DFT results

slab model of the monoclinic HfO$_2$ (-111) surface (P21/c, free-standing, 6 cation layers), bare, doped with 1 Zr for Hf per 44 Å² cell, dopants in the outermost cation layer | r²SCAN+rVV10 (remark: not checked against measurements) | solution energy (taking up monoclinic ZrO2 and giving off monoclinic HfO2): -0.155 eV per Zr | doping-induced change in the vacuum level difference (dopant-side surface minus opposite surface): -0.05 eV